CePtSi3 (I4mm): calculated and measured properties

### Band gap
| source | value | notes |
|---|---|---|
| r²SCAN | 0.00 eV | calculated |
| measured | 0 eV | BaNiSn3 type, a metal, no gap |